1. BaAg2GeTe4 [I222, no. 23]: Boltzmann transport in two models of scattering (r²SCAN's bands fitted to HSE06's, with spin-orbit coupling) two-signed Seebeck coefficient at 300 K 0.0 μV/K
2. (101)-oriented AsOCl surface [P2_12_12_1, no. 19]: r²SCAN+rVV10 ionization energy 7.13 eV
3. GeSb12O20 [I23]: r²SCAN with independent particles and HSE06's gap, at 589 nm birefringence at 589 nm, if that lies below the direct gap 0.000, refractive index at 589 nm, if that lies below the direct gap 2.42
4. Ni7Zn [Fm-3m, no. 225]: r²SCAN formation energy -0.05 eV/atom
5. OsB4 [I4_1/acd, no. 142]: HSE06 computed band gap 2.38 eV
6. ZnGaGeN3 [C222_1, no. 20], temperature: 300: HSE06 lattice thermal conductivity along c at 300 K by the Boltzmann equation in HSE06 79.34 W/(m K)
7. V2C [Pnma], spin-orbit: if heavy: r²SCAN resistivity at 300 K of a square wire 8 nm wide in r2SCAN, with any correction for spin-orbit coupling 70.4 μΩ cm
8. Tl4BaTe7 [C2, no. 5]: an independent-particle absorption spectrum (r²SCAN+rVV10, shifted to HSE06's gap) computed height of the onset of absorption above the band gap 0.16 eV